DFT results

- Na2PSe2S [C2/m]: the study of doping limits (r2SCAN+rVV10, against HSE06's band edges) n-type doping limit below the conduction-band bottom 0.75 eV, p-type doping limit above the valence-band top 0.62 eV